First-principles data

Calculations on a sheet of WS2 (space group P63/mmc) (1 layer) with r²SCAN+rVV10 yield an energy of cleavage of 0.4 J/m2.
With r²SCAN+D3(BJ), we obtain for Sn₂S₂SeTe (space group No. 1) a N(E) within ~0.4 eV of EF of 0.166 states/eV per atom.
Calculations on InGa₄Sb₅ (space group No. 8) with PBE yield a lattice parameter a of 7.722 Å, a b-axis lattice constant of 4.459 Å and a c of 18.37 Å.
With PBE, we obtain for neutral V_N (site 3 of 6) in InGaN₂ (space group No. 156) (relative to the pure elements, supercell of 36 atoms) a defect formation enthalpy ΔHf of 1.1 eV.
With PBE, we obtain for a thin (110)-oriented layer of Zr₂PdZn (around 10 angstroms thick, outermost palladium swapped out for gold) a work function φ of 4.3 eV.
With PBE, we obtain for Mo_Nb in BiNbO₄ (space group No. 13) (1 of 4 replaced) a lattice parameter a of 5.287 Å, a b-axis lattice constant of 5.715 Å, a c of 5.400 Å, a doped-site bond distance d_avg, averaged over the 6 nearest neighbours of 2.007 Å and a change in average atomic volume of -0.532 %.
With PBEsol, we obtain for the YP(001) surface (space group No. 225) (film thickness 8.4 Å) an average nearest-neighbor distance ⟨dNN⟩ of 2.760 Å, a geometric slab thickness excluding atomic radii of 5.673 Å and a closest atom–atom distance of 2.718 Å.
Calculations on YLuNi₂Sb₂ (space group No. 115) with LDA (VWN) (remark: doubtful: it includes the strain energy of another functional's geometry) yield a LuNiSb–YNiSb mixing energy (F4̄3m endmembers as reference) of 3.086 meV/atom.